NbW$_2$(0001) slab (P$\bar{3}$m1), film thickness 11.0 Å
functional: r2SCAN+SOC
specific surface energy: 3.19 J/m2

Co$_2$PtNi(100) slab (I4/mmm), film thickness 3.6 Å
functional: WC
remark: doubtful: it includes the strain energy of another functional's geometry
specific surface energy: 2.77 J/m2